Computed values

At the optB88-vdW//rev-vdW-DF2 level, the reaction CN* → C* + N* on Si-terminated IrSi(011) (axes b < a < c) (remark: the same calculation in rev-vdW-DF2 missed its lab check; the barrier may be too low, as DFT didn't follow the whole path) shows a barrier height from the adsorbed reactant to the transition state of 3.04 eV.

At the harmonic transition-state theory on optB88-vdW//rev-vdW-DF2 level, transfer of one H atom from adsorbed cyclo[CH(SiH)CHCHCHCH] to the surface, giving cyclo[CH(Si)CHCHCHCH]*, on the silicon-terminated (111) facet of NiSi2 (remark: the same calculation in rev-vdW-DF2 missed its lab check on barriers) shows a 200 °C forward rate constant, log10(k/s⁻¹) of 5.9, a 300 °C forward rate constant, log10(k/s⁻¹) of 7.2, a 400 °C forward rate constant, log10(k/s⁻¹) of 8.1 and a common logarithm of the rate constant of the back reaction in s⁻¹ per site, at 300 °C and unit coverages of 8.1.

According to PBE0-D3(BJ)//ωB97X-D3(BJ), gaseous RhMe (name: methylrhodium) (remark: not checked against measurements) has a vertical photodetachment energy of the anion of 0.77 eV.

According to HISS, an N dangling bond (backed by two Si) near the interface of Si3N4 on the polar faces of GaN (3.3 Å into the amorphous Si3N4 from interface 2, the N face, (000-1), of GaN against Si3N4, total charge 0, reaction: N-H → bare N + H on a nearby anion) (remark: one path at one site in one model; the reactants have a lower arrangement; not checked against measurements) has a forward barrier height of 1.84 eV and a ΔE_rxn of 1.31 eV.

At the PBE0-D3(BJ)//ωB97X-D3(BJ) level, the dissociative ionization channel e⁻ + [AlI3]2(g) → AlI3⁺(g) + AlI3(g) + 2 e⁻ (remark: not checked against measurements) shows a thermochemical threshold E_th(0 K) of 10.45 eV.

At the binary-encounter-Bethe (BEB) theory on Hartree-Fock orbitals with an ωB97M-V threshold level, gaseous SiH2(NsBu2) (name: (di-sec-butylamido)dihydridosilicon) (remark: not checked against measurements) shows an electron-impact ionization rate constant (Maxwellian EEDF, T_e = 2 eV) of 9.7e-16 m³/s, an electron-impact ionization rate constant (Maxwellian EEDF, T_e = 3 eV) of 5.9e-15 m³/s, an electron-impact ionization rate constant (Maxwellian EEDF, T_e = 5 eV) of 3.5e-14 m³/s and an electron-impact ionization rate constant (Maxwellian EEDF, T_e = 10 eV) of 1.8e-13 m³/s.

According to HSE06 hybrid DFT, a substitutional aluminum impurity at the silicon site in hafnon (HfSiO4) (charge +1, spin 1, about C2 symmetry, nucleus: O with 1 Si at 1.63 Å and 2 Hf at 2.13 to 2.27 Å, 2.79 Å from the atom with the most spin, mean of 2 alike) (remark: a lower, rearranged state exists) has a ¹⁷O principal hyperfine coupling constant (smallest in magnitude) of 0.73 MHz, an intermediate-magnitude principal value of the ¹⁷O hyperfine tensor of 0.92 MHz, a ¹⁷O principal hyperfine coupling constant (largest in magnitude) of -5.79 MHz and a core-polarisation term of the isotropic ¹⁷O HFCC of 1.67 MHz.

At the PBEsol on r2SCAN geometries level, W on Ta's site in amorphous Ta50Si20N30 (mean over sites) (remark: not checked against measurements; a learned potential made the glass; sites were chosen for an easy hop of the host's atom) shows a defect-pair binding energy with a neighbouring V_Ta (positive: attractive, negative: repulsive) of -0.18 eV.